Calculated properties

Formula	Symmetry	Functional	Shear modulus [GPa]	Young's modulus [GPa]	observed
NTi2Zn MAX phase	-	GGA-PBEsol	99	244	-
CaFe2O4-type BaGd2O4	-	r2SCAN meta-GGA	57	148	-
Co4Sc5Zr	Cm	r2SCAN meta-GGA	33	86	-
F5LiSn	C2/c	r2SCAN meta-GGA	11	28	-
Al2GaMn	I4/mmm	r2SCAN meta-GGA	54	135	-
N6Ta3Zr	P21/m	r2SCAN meta-GGA	150	386	-
Ga3S6Sc	R3	r2SCAN meta-GGA	27	73	-
CdZnTe2	I-42d	r2SCAN meta-GGA	19	50	-
MgTa2N3	P63/mcm	r2SCAN meta-GGA	220	529	-
CSiV2	P63/mmc	r2SCAN meta-GGA	130	326	-
AsGaSe	Pnma	r2SCAN+rVV10	12	31	-
Ta2MoTc	Fm-3m	r2SCAN meta-GGA	114	299	-
N2NbSc	R-3m	r2SCAN meta-GGA	164	409	-
O7Si2V2	P-1	r2SCAN meta-GGA	79	207	-
C2MoTi2	C2/m	r2SCAN meta-GGA	99	254	-
As3CsO12Sn2	R-3c	r2SCAN meta-GGA	44	115	-
wurtzite BP	-	r2SCAN meta-GGA	174	389	BP (F-43m): shear modulus = 136 GPa, Young's modulus = 324 GPa
B2Cr5Ge	I4/mcm	GGA-PBEsol	147.9	373	-
Co4Pt3	I4/mmm	r2SCAN meta-GGA	89	237	-
Ir3Si	I4/mcm	r2SCAN meta-GGA	121	324	-
CdRhSr	P21/c	r2SCAN meta-GGA	23.2	62	-
Ba2Cu3O5	Cmmm	r2SCAN meta-GGA	50	130	-
Al3Ca2Si	P6/mmm	r2SCAN meta-GGA	38	90	-
As4HgMgSi2	I-4	r2SCAN meta-GGA	34	86	-